{"compound": "tetragonal Al2 Ge1 N4 Zn1", "space_group": "I-42m", "method": "HSE06+BSE", "index of refraction at 589 nm (excitons included)": 2.357}
{"compound": "orthorhombic Al1 B2 N3", "space_group": "Imm2", "system": "pressurized to 10 GPa", "method": "HSE06+BSE", "index of refraction at 589 nm (excitons included)": 2.172}
{"compound": "tetragonal ordered SrS0.5Se0.5", "space_group": "P4/mmm", "system": "(110) in-plane biaxial strain of -1.5%", "method": "HSE06+BSE", "index of refraction at 589 nm (excitons included)": 2.466}
{"compound": "monoclinic ordered Ba0.5Sr0.25Ca0.25O", "space_group": "P2/m", "system": "strained +1.8% in shear between [100] and [010]", "method": "HSE06+BSE", "index of refraction at 589 nm (excitons included)": 2.096}